DFT results

Task: estimate the PET-OMat-S (machine-learned potential) result for ordered In0.5Ga0.5As0.5Sb0.5 in Pmm2 (-2.25% uniaxial strain along [010]).
Answer: cell volume per atom 29.5 Å³/atom

Q: What does DFT (PBE) give for MoTeC2Se2 in P2/m?
A: The calculated band gap E_g is 0.00 eV.